First-principles data

According to HSE, dicesium lithium hexacyanochromate(III) [Fm-3m] has a theoretical bandgap of 4.5 eV.

According to HSE, ZrPt₂Si₂ [P4/nmm] has a theoretical bandgap of 0.0 eV.

According to HSE, Au₂SnS₃ [Cmc2₁] has a theoretical bandgap of 2.0 eV.

According to HSE, C₁₁H₈FNO [P-1] has a theoretical bandgap of 3.4 eV.

According to r2SCAN+rVV10, SrAsSe₂F [P4/nmm] has a theoretical bandgap of 0.3 eV.

According to HSE, BaSr(CN₂)Cl₂ [Cm] has a theoretical bandgap of 5.2 eV.

According to r²SCAN, Ag₅BiO₄ [P2₁/c] has a theoretical bandgap of 1.8 eV.

According to r²SCAN, ZnHf₄N₃ [P6₃/mmc] has a theoretical bandgap of 0.0 eV.

At the HSE level, Ba4Ga6O12S [I-43m] shows a theoretical bandgap of 3.5 eV.

At the r2SCAN+rVV10 level, Fr₂YCuCl₆ [Fm-3m] shows a theoretical bandgap of 2.9 eV.

At the HSE level, Gd₂WO₆ [P2/c] shows a theoretical bandgap of 4.7 eV.

At the HSE level, K₄CuAgAs₂ [C2/m] shows a theoretical bandgap of 1.9 eV.

According to HSE, Re3As7 [Im-3m] has a theoretical bandgap of 0.0 eV.

At the HSE level, C₅H₄CuN₃O [Pnma] shows a theoretical bandgap of 2.2 eV.

At the HSE level, SrCaCuTe3 [Cmcm] shows a theoretical bandgap of 0.0 eV.

According to HSE, NiSbP [P213] has a theoretical bandgap of 0.0 eV.